Computed values

ordered W0.5Mo0.5 [Cmmm] by SevenNet-l3i5 (machine-learned potential) → ΔE (vs. Ama2 phase) 2.62 meV per atom
alpha-cristobalite silicon(IV) oxide [P41212] by BKS (force field) (remark: doubtful) → ΔE (vs. Ama2 phase) -26.43 meV per atom